DFT results

r²SCAN run on missing oxygen atom in amorphous In-Si oxide with an In-to-Si atomic ratio of 14:1, sample of 19 electron-trapping sites, Fermi energy at the conduction band edge (remark: a learned potential made the glass; not checked against measurements) finished: percentage of sites with q = +2 as the lowest-energy charge state = 95 %, percentage of sites with q = 0 as the lowest-energy charge state = 5 %